DFT results

formula; symmetry; system; functional; result
HfZr3Se6Te2; P3m1; Cl substituting for Se (site 2 of 6), 1 in 24; rVV10; density of states within about 0.4 eV of the Fermi level 0.269 states/eV per atom
Sc-Co-Pt compound Sc2Co3Pt; R-3m, rhombohedral; neutral platinum-on-cobalt antisite, supercell size: 24 atoms; DFT-PBEsol; "density of states within about 0.4 eV of the Fermi level 1.013 states/eV per atom; spin polarisation near the Fermi level -30.49 %; net spin moment of the cell 9.472 μB; largest spin moment on one atom 1.067 μB"
Sc-Fe-Ir compound Sc2Fe3Ir; R-3m, rhombohedral; -; DFT-PBEsol; "density of states within about 0.4 eV of the Fermi level 0.911 states/eV per atom; spin polarisation near the Fermi level -12.53 %; largest spin moment on one atom 1.805 μB"
L21 ScNi2Al; -; -; DFT-HSE06; density of states within about 0.4 eV of the Fermi level 0.449 states/eV per atom
Ag-Cu compound Ag3Cu4; I4/mmm, tetragonal; nickel-for-silver substitution (12-fold site), substitution level 1/15; HSEsol; density of states within about 0.4 eV of the Fermi level 0.228 states/eV per atom
Ta-W-Ir compound TaWIr6; P-6m2, hexagonal; neutral hydrogen interstitial defect, supercell size: 24 atoms; DFT-HSE06; density of states within about 0.4 eV of the Fermi level 0.352 states/eV per atom
W2NCl8; P-1; Br substituting for Cl (site 4 of 4), 1 in 24; rVV10; density of states within about 0.4 eV of the Fermi level 0.629 states/eV per atom
beta-molybdenum diboride; -; ruthenium-for-molybdenum substitution, substitution level 1/8; DFT-PBEsol; density of states within about 0.4 eV of the Fermi level 0.282 states/eV per atom